First-principles data

Compound  Space group  Method  Theoretical electronic band gap [eV]
ScSb3Se4TeS  Pm  r²SCANh  0.9
Hf2SnPbO8  C2  r2SCAN  2.5